Calculated properties

compound, system, theory, remark, result
reaction Mo((CH3)3CN)2(N(CH3)2)2* → Mo((CH3)3CN)2(N(CH3)2)* + N(CH3)2* on Mo(321) precovered with 1.8 (CH3)3CN per nm², periodic surface cell of 1.67 square nanometres, harmonic transition-state theory on r²SCAN+rVV10//rev-vdW-DF2, "the same calculation in rev-vdW-DF2 missed its lab check on clean surfaces' barriers; it may split as it lands; may be too fast, as any rise to the separated fragments isn't counted", log10(k_f/s⁻¹) at 200 °C 11.1; log10(k_f/s⁻¹) at 300 °C 11.2; log10(k_f/s⁻¹) at 400 °C 11.3
reaction C2H2* → 2 CH* on Al-terminated D023-ZrAl3(110), -, harmonic transition-state theory on rev-vdW-DF2, this method missed its lab check on barriers, log10(k_f/s⁻¹) at 200 °C 2.4; log10(k_f/s⁻¹) at 300 °C 4.3; log10(k_f/s⁻¹) at 400 °C 5.7; log10 of the reverse reaction rate per site in s⁻¹ at unit coverages and 300 °C 3.8; log10 of the reaction probability per gas-surface collision at 300 °C 0.0
the reaction Ru(CH2CHCHCH2)(PhEt)* → Ru(cyclo[C(CH2CH2)CHCHCHCHCH])(CH2CHCHCH2)* + H* on Ru(10-15) precovered with 5.9 O per nm², "1.69 nm² cell, PhEt: ethylbenzene", harmonic transition-state theory on r²SCAN+rVV10//rev-vdW-DF2, "the same calculation in rev-vdW-DF2 missed its lab check on clean surfaces' barriers; the layer rearranges into a higher form than its reference, and a lower one may exist; the search may have missed a lower arrangement of the layer; may be too fast, as any rise to the separated fragments isn't counted", "log10(k_f/s⁻¹) at 200 °C 5.9; log10(k_f/s⁻¹) at 300 °C 6.8; log10(k_f/s⁻¹) at 400 °C 7.5; log₁₀ of the reaction probability per gas-surface collision at 300 °C, without blocking by the layer 0.0"
"Si₂H₆* → 2 SiH₃* step on WSi₂(112) (tetragonal, Si-terminated) at an Cl precoverage of 8.0 atoms per nm²", periodic surface cell of 1.24 square nanometres, harmonic transition-state theory on RPBE//rev-vdW-DF2, "the surface itself rearranges; the layer has a lower arrangement that the search missed; may include a further rebuilding of the surface; no saddle, and the path may rise further; the reactant is unbound in this method, so this means little", log10(k_f/s⁻¹) at 200 °C -15.5; log10(k_f/s⁻¹) at 300 °C -10.3; log10(k_f/s⁻¹) at 400 °C -6.5
Al(acac)(CH₃)* = Al(CH₃)* + acac* on NiAl(100) (Al-terminated), acac: acetylacetonate, harmonic transition-state theory on RPBE//rev-vdW-DF2, -, log10(k_f/s⁻¹) at 200 °C 6.2; log10(k_f/s⁻¹) at 300 °C 7.6; log10(k_f/s⁻¹) at 400 °C 8.5; log10 of the reverse reaction rate per site in s⁻¹ at unit coverages and 300 °C 5.4
reaction Rh(EtCp)(chd)* → Rh(cyclo[C(CHCH3)CHCHCHCH])(chd)* + H* on Rh(211) precovered with 11.2 H per nm², "1.78 nm² cell, chd: 1,3-cyclohexadiene", harmonic transition-state theory on optB88-vdW//rev-vdW-DF2, "the same calculation in rev-vdW-DF2 missed its lab check on clean surfaces' barriers; may be too fast, as any rise to the separated fragments isn't counted", "log10(k_f/s⁻¹) at 200 °C 7.2; log10(k_f/s⁻¹) at 300 °C 8.2; log10(k_f/s⁻¹) at 400 °C 8.8; log₁₀ of the reaction probability per gas-surface collision at 300 °C, without blocking by the layer 0.0"
the reaction SiH3CH3* → CH3* + SiH3* on Co/Si-terminated CoSi(100) precovered with 3.2 Me-amd per nm², "1.56 nm² cell, Me-amd: N,N'-dimethylacetamidinate", harmonic transition-state theory on RPBE//rev-vdW-DF2, "it may split as it lands; the layer has a lower arrangement that the search missed; the reactant is unbound in this method, so this means little", log10(k_f/s⁻¹) at 200 °C -4.1; log10(k_f/s⁻¹) at 300 °C -1.2; log10(k_f/s⁻¹) at 400 °C 0.9
the reaction SiHF* → SiH* + F* on Ni/Si-terminated NiSi(010) (axes b < a < c), -, harmonic transition-state theory on rev-vdW-DF2, "this method missed its lab check on barriers; the barrier may be far too high, as the top wasn't joined to the reactant; no saddle, as the path falls straight to the products", log10(k_f/s⁻¹) at 200 °C 8.1; log10(k_f/s⁻¹) at 300 °C 8.9; log10(k_f/s⁻¹) at 400 °C 9.4; log10 of the reverse reaction rate per site in s⁻¹ at unit coverages and 300 °C 7.1